Calculated properties

| formula | case | method | remark | infrared intensity (per cell, field normal to the surface) [km/mol] |
|---|---|---|---|---|
| α-cristobalite SiO2(101) with 4.9 single silanols per nm² | band of the bend of OH bonded to Si (mixed with the Si-O stretch of OH bonded to Si; the higher in wavenumber of 2 such; one mode per cell) at the reacting site after the step O-H* + HfCl4 → O-HfCl3* + HCl, 1.6 nm² cell | GGA-PBEsol | not checked against measurements; the product may have lower forms | 4.1 |